RPBE gives antiperovskite Na$_{3}$OI (-2.4% equibiaxial strain in (001)) an E(ε) − E(0) of 4.532 meV atom⁻¹ and a mean in-plane stress σ$_{∥}$ (positive = tensile) of -1.366 GPa. PBE+D3(BJ) gives ordered MoS$_{1.5}$Se$_{0.5}$ (P3m1, trigonal) (+1% uniaxial deformation along [1-100]) an E(ε) − E(0) of 1.046 meV atom⁻¹ and an axial stress under uniaxial loading (tensile positive) of 2.015 GPa. GFN1-xTB (tight binding) gives InGa$_{5}$PAs$_{5}$ (Cm, monoclinic) (+3% equibiaxial strain in (010)) an E(ε) − E(0) of 15.85 meV atom⁻¹ and a mean in-plane stress σ$_{∥}$ (positive = tensile) of 3.444 GPa. EAM (force field) gives FeCoPtNi (Pmmm, orthorhombic) (-1.6% equibiaxial strain in (010)) an E(ε) − E(0) of 2.655 meV atom⁻¹ and a mean in-plane stress σ$_{∥}$ (positive = tensile) of -2.396 GPa. DFT-PBEsol gives Sn7Si5 (P3m1) (-3% biaxial strain in the (0001) plane, other dimensions held) (remark: doubtful) an E(ε) − E(0) of 21.03 meV atom⁻¹. GFN1-xTB (tight binding) gives ordered Sn$_{0.2}$Si$_{0.3}$Ge$_{0.5}$ (R3m, rhombohedral) (-0.75% equibiaxial strain in (11-20)) an E(ε) − E(0) of 1.043 meV atom⁻¹ and a mean in-plane stress σ$_{∥}$ (positive = tensile) of -0.875 GPa. DFT-PBE predicts that alpha-titanium (P6$_{3}$/mmc, hexagonal) ((0001) plane strained biaxially by -2.4%, remaining dimensions unchanged) (remark: doubtful) has an E(ε) − E(0) of 17.02 meV atom⁻¹. DFT (LDA) gives cadmium monoxide (F-43m, cubic) (+0.75% equibiaxial strain in (001)) an E(ε) − E(0) of 0.134 meV atom⁻¹ and a mean in-plane stress σ$_{∥}$ (positive = tensile) of 0.210 GPa.